First-principles data

Zr5N5O2 in C2/m, no. 12, neutral Vac_N (4-fold site), 36-atom host supercell, chemical potentials taken from the elemental phases by r²SCAN → formation energy E_f 3.72 eV
HgCd2Te3, (100)-oriented film, thickness ≈ 14 Å, indexed as {11-20} in the underlying hexagonal cell, Se substituted for the outermost Te by HSE06 → calculated bandgap energy 1.64 eV
L12 PdCu3 in Pm-3m, Ru substituting for Cu, 1 in 24 by r2SCAN-L → electronic density of states near the Fermi level (within about 0.4 eV) 0.455 states/eV per atom, highest spin moment of any atom 0.000 μB
AlGaPSb in P3m1, no. 156, neutral Vac_P (site 2 of 3), 48-atom host supercell, chemical potentials taken from the elemental phases by PBEsol (remark: doubtful) → formation energy E_f 2.16 eV
Sn2Au2Pd(001) surface in C2/c, no. 15, t_film = 9.8 Å by HSE06 (remark: doubtful: it includes the strain energy of another functional's geometry) → surface formation energy 0.79 J m-2
LaRhPF in P4/nmm, neutral P-on-Rh antisite, 32-atom cell by r²SCAN → electronic density of states near the Fermi level (within about 0.4 eV) 0.386 states/eV per atom
cubic perovskite strontium stannate by AM05 → isotropic shear modulus μ (Hill approximation) 99.52 GPa, Young's modulus E in the Hill approximation 244.2 GPa, stiffness matrix element C11 307.2 GPa, stiffness matrix element C12 69.82 GPa, stiffness matrix element C44 88.46 GPa, Poisson's ratio ν_H in the Hill approximation 0.227
Ga4P3Sb in Amm2, Bi substituting for Sb, 1 in 4 by DD-RSH-CAM+SOC → calculated largest E_g near the Fermi energy 0.454 eV, calculated HOMO-LUMO gap 0.454 eV
Sc4CNO2(100) surface in I4/mmm, no. 139, t_film = 9.0 Å by r²SCAN → electronic density of states near the Fermi level (within about 0.2 eV) 0.164 states/eV per atom
ZnAs4 in P2_1/c, no. 14 by PBEsol → mean atomic volume 21.4 Å³ per atom
SrRh2Ga2 in I4/mmm, neutral Sr vacancy, 25-atom cell by r²SCAN → electronic density of states near the Fermi level (within about 0.4 eV) 0.266 states/eV per atom
Eu2O2S(11-20) surface in P-3m1, no. 164, t_film = 3.8 Å by HSE06 → net spin moment 2.40 μB per atom
Hf2TiWCrN5 in Imm2, no. 44 by SevenNet-0 (machine-learned potential) (remark: doubtful: the cell and its end members may not have kept one structure) → Cr2TiHf2N5–W2TiHf2N5 mixing energy (Imm2 endmembers as reference) 10.38 meV per atom
ZnPdLa2As2O2 in P-4m2, no. 115, Se_As, substituted fraction x = 1/8 by r²SCAN → cell parameter a 4.112 Å, c-axis lattice parameter 8.966 Å, mean distance between the dopant and its 4 nearest neighbours 2.795 Å, change in average atomic volume 0.770 %
AlTa in P6_3/mmc, no. 194 by HSE06 (remark: doubtful: it includes the strain energy of another functional's geometry) → formation energy per atom -0.28 eV per atom [measured: AlTa (phase not stated): formation enthalpy -19.2 kcal/mol (298 K)]
Pb4S3Se in P21/m by PET-OMat-S (machine-learned potential) (remark: without LO-TO splitting) → highest optical phonon frequency at Γ 211 cm^-1
CuP2O4H4 in P2_1/c, no. 14, Si_P, 12.5% Si-doped by rVV10 → total spin moment per cell 3 μB, highest spin moment of any atom 0.656 μB
AlCuAuMn(110) surface in F-43m, no. 216, t_film = 4.3 Å by r²SCAN (remark: doubtful: it includes the strain energy of another functional's geometry) → surface formation energy 1.19 J m-2
V2TaN(001) surface in C2/m, no. 12, t_film = 11.3 Å by r²SCAN (remark: doubtful) → electron work function 3.69 eV
CrHfS2Te2 in P2/m, no. 10, two-dimensional (2D) nanosheet, 2 layers thick by PBEsol → electron work function 5.31 eV
wadsleyite (magnesium orthosilicate) in Imma, no. 74, Cr_Si, substituted fraction x = 1/4 by EV93 → calculated largest E_g near the Fermi energy 1.493 eV, calculated HOMO-LUMO gap 1.493 eV [measured: undoped Mg2SiO4 (forsterite, Pnma): band gap 8.4 eV (single crystal)]
AuAgY2Ba2Te6 in Amm2, no. 38 by HSE06 (remark: doubtful: it includes the strain energy of another functional's geometry) → BaYAgTe3–BaYAuTe3 mixing energy (Cmcm endmembers as reference) -0.250 meV per atom
InAl3Mg2Te8 in Pm, no. 6 by r²SCAN → formation energy per atom -0.66 eV per atom
ZrNi2Si2 in I4/mmm by LDA → electronic density of states near the Fermi level (within about 0.4 eV) 0.607 states/eV per atom
AlMo14W in P4/mmm, no. 123, neutral Vac_Mo (site 1 of 5), 32-atom simulation cell by PBEsol → electronic density of states near the Fermi level (within about 0.4 eV) 0.737 states/eV per atom
AlTi4SiC2(11-20) surface in P-6m2, no. 187, t_film = 7.6 Å by r²SCAN → surface formation energy 2.52 J m-2
Y8Ge3SbTe4 in R-3m, no. 166, neutral N_i, 32-atom simulation cell by HSE06 → electronic density of states near the Fermi level (within about 0.4 eV) 0.131 states/eV per atom
Cd2ZnS2Te in P3m1, (11-20) surface, 8.3 Å film by HSE06 → calculated lowest direct bandgap 2.184 eV
Al3Ga4CuLa2 in C222, no. 21, In_Al (5-fold site), substituted fraction x = 1/9 by PET-OMat-S (machine-learned potential) → ΔE_sub 0.42 eV
NiRh4 in C2/m, no. 12 by r²SCAN → electronic density of states near the Fermi level (within about 0.4 eV) 1.304 states/eV per atom, spin polarization around the Fermi energy -8.71 %, highest spin moment of any atom 0.872 μB
ZnCd6Se3Te4 in Cm, no. 8, Sb_Te (site 3 of 4), 8.33% Sb-doped by LDA → calculated HOMO-LUMO gap 0.000 eV
Mn2MoB4 in Immm, no. 71, neutral Vac_B (9-fold site), 35-atom simulation cell by r²SCAN → electronic density of states near the Fermi level (within about 0.4 eV) 0.307 states/eV per atom, spin polarization around the Fermi energy -17.54 %, total spin moment per cell 22.77 μB, highest spin moment of any atom 2.677 μB